Within r2SCAN+rVV10, Na3Ba4SiO (space group I4/mcm, No. 140) is found to have a largest atomic moment of 0.04 μB, a magnetisation of 0.03 T and a size of the spin polarisation at Fermi level of 16 %.
Within r2SCAN+rVV10, NaNd2Co2Si2 (space group I4/mmm) (remark: 4f moments left out; the magnetic order is undecided) is found to have a largest atomic moment of 0.59 μB, a magnetisation of 0.09 T, a size of the spin polarisation at Fermi level of 5 % and a lead of parallel spins over the best other order of 0.0 meV per magnetic atom.